First-principles data

## thallium palladium chloride (Tl2PdCl4) (space group P4/mmm, tetragonal)
r2SCAN+rVV10 results
E_above_hull: 11 meV per atom
energy of cohesion: 3.07 eV per atom
density: 5.26 g/cm3
formation energy with SOC: -0.964 eV per atom